Within HSE06 on r2SCAN geometries, an O atom (bonded to 1 In, 1 Ga and 2 Zn; 2.89 Å from the defect) at interstitial H (charge +1; as a hydroxyl; nearest metals Zn at 2.2 Å, In at 2.6 Å, Ga at 2.7 Å, In at 2.8 Å and Ga at 2.9 Å) in amorphous InGaZnO4 (a-InGaZnO4) (remark: such values missed their lab check; a learned potential made the glass) is found to have a quadrupole coupling C_Q of ¹⁷O of 2.45 MHz.